Simulation summary

ZrSnS₄ in P2/m, 2D sheet, 2-layer by hybrid DFT (HSE06) → calculated bandgap 1.03 eV
(010)-oriented CoNiRu surface in Imm2, 8.8 Å thick film by DFT (PBEsol) → calculated bandgap 0.00 eV